At the DFT-r2SCAN level, Ga2ZnAuSr (I-4m2) shows a ΔHf of -0.5 eV per atom. According to DFT (LDA), Cd2KCsSPo2 (Cm) has a mean atomic volume of 35 Å³ per atom. According to DFT-PBEsol, AlGaCdSSe3 (P1) has a relative permittivity εr (electronic contribution, averaged over directions) of 6.673 and a polarization-averaged long-wavelength refractive index of 2.583. According to TM, delafossite PdCoO2 (R-3m) has an electronic DOS in a window of about ±0.2 eV centered on the Fermi energy of 0.136 states/eV per atom.